Crystal  Symmetry  System  Method  Calculated band gap [eV]
C10H24N2O4  C2/m  -  HSE06+D3(BJ)  5.3
MgSc2GeN4  I-42m, #121  -0.5% uniaxial deformation along [100]  DFT-HSE06  4.0
antiperovskite Ba3SnO  -  (001) in-plane biaxial strain of -3%  r2SCAN+SOC  0.0
CaPbC2O6  R-3, #148  -  PBE0-1/3  7.1
Li2ZnBr2I2  P1, #1  -  r2SCANh  4.6
AlSiO3  P-31m  +1.5% biaxial strain in the (0001) plane, other dimensions held  r2SCAN0  7.8
C6H14P4O4Te2  P-1, #2  -  r2SCAN0  2.0
UCr2  Imma  -  HSEsol  0.0